compound  space group  case  method  remark  result
monoclinic HfO2  P21/c  Ti on Hf's site next to interstitial Li, charge 0, spin 1/2, about C1 symmetry, nucleus: O with 1 Ti at 2.12 Å and 3 Hf at 2.13 to 2.22 Å, 2.12 Å from the atom with the most spin  HSE06 hybrid DFT  -  isotropic ¹⁷O hyperfine coupling a 1.95 MHz; axial ¹⁷O hyperfine coupling b (A∥ = a + 2b) -1.83 MHz; quadrupole coupling eQVzz/h of ¹⁷O 0.82 MHz; field-gradient asymmetry η 0.82; net spin on the atom (in its Voronoi cell) 0.013 electrons; net p spin on the atom (in its PAW sphere) 0.002 electrons
alpha-Al$_2$O$_3$  -  hafnium at the aluminum position next to nitrogen at the oxygen position, charge +1, spin 1/2, about C1 symmetry, nucleus: O with 4 Al at 1.86 to 1.98 Å, 2.66 Å from the atom with the most spin  r²SCAN on HSE06 geometries  in a test radical the isotropic part was over 25% off the all-electron value  isotropic ¹⁷O hyperfine coupling a -4.50 MHz; axial ¹⁷O hyperfine coupling b (A∥ = a + 2b) -4.36 MHz